Simulation summary

[SCAN] LiBeAs (No. 129), (1 0 0)-oriented surface, 11.3 Å film: ionization potential = 4.39 eV
[GGA-PBEsol] Pt4GeSi3 (Pmc21), neutral Si interstitial, 32-atom cell: largest shift of a host atom = 1.636 Å
[GGA-PBE] ordered Ga0.6Al0.4P (No. 160): lattice constant a = 3.894 Å, lattice constant c = 47.66 Å, density = 3.328 g/cm³, mean distance to the nearest neighbour = 2.382 Å, shortest distance between two atoms = 2.381 Å
[DFT-LDA] Sb4SeTe5 (C2/m), sheet, 1 layer: ionization potential = 5.20 eV
[r2SCAN meta-GGA] K2NiF4 (No. 139), neutral vacancy on the fluorine sublattice (V_F) (2-fold site), 28-atom cell, from the pure elements (remark: doubtful: it includes the strain energy of another functional's geometry): defect formation energy = 5.63 eV
[r2SCAN+D3(BJ)-ATM] ordered Ta0.5Nb0.5Se4 (No. 89), (1 1 0)-oriented surface, 8.3 Å film (remark: doubtful): density of states at the Fermi level = 0.423 states/eV per atom
[GGA-PBE] Ga4Al2N5P (P3m1): lattice constant a = 3.280 Å, lattice constant c = 16.30 Å
[HSE06@PBE] Ge (P43212), (001) surface, 7.0 Å film, hydrogen-capped: ionization potential = 5.51 eV
[HSE06@PBE] SnS (No. 62), (0 1 0)-oriented surface, 4.0 Å film: electron affinity = 3.73 eV [lab value: SnS (Pnma): electron affinity = 3.65 eV (single crystal, 300 K, XPS and IPES)]
[GGA-PBEsol] δ′-Ti2N, (1 0 0)-oriented surface, 6.2 Å film: density of states within about 0.2 eV of the Fermi level = 0.616 states/eV per atom
[PBEsol+D3] wurtzite InN (P63mc), (11-20) surface, 7.2 Å film: ionization potential = 5.35 eV
[GGA-PBEsol] LuAlO3 (No. 167): volume = 9.7 Å³ per atom